DFT results

When Zr₂PtS₂Se₄ (space group P3m1) is calculated with r²SCAN+rVV10, the ΔH_f is -1.25 eV/atom.

We ran DFT-PBEsol on SrAu5 (space group P6/mmm) (on the lattice of SrPt5) and found that its ρ(300 K) is 13.9 uOhm cm.